When a F-for-O substitution (F_{O}) (site 2 of 4) in CaSbO4 [P-1, no. 2] (1 in 16) is calculated with DFT (r2SCAN), the total magnetic moment per cell is 1 Bohr magnetons and the largest local magnetic moment (spin contribution) is 0.187 Bohr magnetons.
When KSO4 [P-1, no. 2] is calculated with MACE-MPA-0 (machine-learned potential) (remark: doubtful: it relaxed to a cell whose proportions differ from the given one's by over 8%), the bulk elastic modulus is 15 GPa.
We ran r2SCAN+rVV10 on As5P3 [P1] and found that its enthalpy of formation is 0.0 eV atom⁻¹.
We ran HISS on a (110)-oriented film of PbSbO2I (about 11 Å thick (on the ordered crystal's own axes), with Br for the outermost I) and found that its calculated E_g is 3.6 eV.
When a Si-for-Sn substitution (Si_{Sn}) (next to 1 Bi and 5 Sb) in BiSn5Sb4 [Fmmm, no. 69] (1 in 15) is calculated with DFT (LDA) (remark: doubtful: it includes the strain energy of another functional's geometry), the substitution energy is 0.8 eV.
When a neutral vacant As site (Va_{As}) in ZnTi6As2 [P31m, no. 157] (54-atom cell) is calculated with DFT (r2SCAN), the average outward displacement of the defect's nearest neighbors is -0.065 Å and the largest host-atom relaxation distance is 0.392 Å.
We ran DFT-PBEsol on a neutral Sn vacancy in a sheet of SnPtS2Se2 (36-atom cell) and found that its calculated largest spacing between adjacent energy levels near the Fermi level is 0.588 eV and its calculated energy separation between the highest filled and lowest empty states is 0.588 eV.
We ran r2SCAN+SOC on a neutral Ga-on-Y antisite defect (Ga_{Y}) (next to 4 Cu, 1 Ga and 3 Zn) in GaZnCu2Y4 [R-3m, no. 166] (32-atom cell, from the pure elements) (remark: doubtful: it includes the strain energy of another functional's geometry) and found that its E_f is 0.8 eV.
We ran hybrid DFT (HSE06) on ZnHg2SeTe2 (010) [Cm, no. 8] (8.8 Å film) and found that its electron affinity χ is 4.0 eV.
We ran DFT-PBEsol on a neutral Fe vacancy (site 1 of 4) in Fe4Co3PtNi2 [Amm2] (50-atom cell) and found that its DOS within ~0.4 eV of E_F is 1.134 states/eV per atom, its near-E_F spin polarization is -32.55 %, its total magnetic moment per cell is 80.96 Bohr magnetons and its largest local magnetic moment (spin contribution) is 2.724 Bohr magnetons.
When SnSb3Te6 [Cm, no. 8] is calculated with r2SCAN+SOC, the DOS within ~0.2 eV of E_F is 0.330 states/eV per atom.
We ran r2SCAN+rVV10 on a neutral vacant Si site (Va_{Si}) in Ga2CaSiN4 [I-42m, no. 121] (32-atom cell, from the pure elements) and found that its E_f is 11.3 eV.
We ran MACE-MPA-0 (machine-learned potential) on SnRh6Mg5 (010) [Cmmm, no. 65] (13.1 Å film) and found that its surface energy γ is 1.5 J m⁻².
When a neutral Sb-on-Ge antisite defect (Sb_{Ge}) in Ti5Ge2Sb [I4/mcm, no. 140] (32-atom cell) is calculated with DFT (LDA), the DOS within ~0.4 eV of E_F is 0.991 states/eV per atom.
When a Lu-for-Ba substitution (Lu_{Ba}) (6-fold site) in MoBa3O6 [C2/m, no. 12] (1 in 12) is calculated with r2SCAN+rVV10, the substitution energy is -2.6 eV.
When ReLaK2N4 [I-4, no. 82] is calculated with DFT (LDA) (remark: doubtful: it includes the strain energy of another functional's geometry), the enthalpy of formation is -0.8 eV atom⁻¹.
When Ca3Sb2P [P6_3, no. 173] is calculated with PET-OMat-S (machine-learned potential), the bulk elastic modulus is 41 GPa.
When a neutral vacant Hf site (Va_{Hf}) in GaCuHf4 [P4/mcc, no. 124] (24-atom cell) is calculated with HSE12s, the DOS within ~0.4 eV of E_F is 0.758 states/eV per atom.
We ran DFT (r2SCAN) on GaIn2La3 (10-10) [P-3m1, no. 164] (9.4 Å film) and found that its DOS within ~0.2 eV of E_F is 0.524 states/eV per atom.
When RuMoV [P4/nmm, no. 129] is calculated with hybrid DFT (HSE06) (remark: doubtful: it includes the strain energy of another functional's geometry), the enthalpy of formation is -0.2 eV atom⁻¹.
When the (110) surface of YAgCuIn [F-43m] (4.8 Å film) is calculated with DFT (LDA), the DOS within ~0.2 eV of E_F is 0.563 states/eV per atom.
When AgPd3La2P4 [P-4m2, no. 115] is calculated with DFT (r2SCAN), the enthalpy of formation is -1.0 eV atom⁻¹.
We ran DFT-PBEsol on FeNbP [Pnma, no. 62] and found that its enthalpy of formation is -1.0 eV atom⁻¹.
We ran hybrid DFT (HSE06) on a neutral vacant H site (Va_{H}) (1-fold site) in MnRb3H5 [I4/mcm, no. 140] (36-atom cell) (remark: not the ground state; doubtful: the run may have ended in a false, metastable or unconverged electronic or spin state) and found that its average outward displacement of the defect's nearest neighbors is 0.172 Å and its largest host-atom relaxation distance is 0.298 Å.
When a (001)-oriented film of MnSnAgTe3 (about 9 Å thick (on the ordered crystal's own axes), with S for the outermost Te) is calculated with DFT (LDA), the magnetic moment per atom is 0.7 μB per atom.
We ran hybrid DFT (HSE06) on Ga substituting for Hg in CdHgSTe [I212121] (1 in 8) (remark: doubtful: it includes the strain energy of another functional's geometry) and found that its substitution energy is 0.1 eV.
We ran rev-vdW-DF2 on Pd2Cr3V3 [R32, no. 155] (remark: doubtful) and found that its mean atomic volume is 13 Å³/atom.
We ran DFT (LDA) on Cu4Au (110) [I4/m, no. 87] (4.1 Å film) and found that its work function Φ is 4.5 eV.
When ZnRu4Hf5 [P4/mmm, no. 123] is calculated with DFT (r2SCAN), the DOS within ~0.2 eV of E_F is 0.169 states/eV per atom.
When a Bi-for-Se substitution (Bi_{Se}) (3-fold site) in gamma-Sr2GeSe4 (1 in 16) is calculated with hybrid DFT (HSE06), the lattice constant a is 10.49 Å, the length of lattice vector b is 10.66 Å, the lattice parameter c is 7.505 Å, the mean nearest-neighbor distance d_NN of the dopant site is 2.693 Å and the volumetric strain based on volume per atom is 1.395 %.
When SnIrSe [P2_1/c, no. 14] is calculated with PET-MAD-S 1.6 (machine-learned potential), the bulk elastic modulus is 115 GPa.
When a Nb-for-Pd substitution (Nb_{Pd}) in PdTiGe [P-62m, no. 189] (5.56% Nb) is calculated with DFT (r2SCAN), the lattice constant a is 6.688 Å, the lattice parameter c is 3.626 Å, the average distance from the dopant site to its 4 nearest neighbors is 2.648 Å and the volumetric strain based on volume per atom is 0.341 %.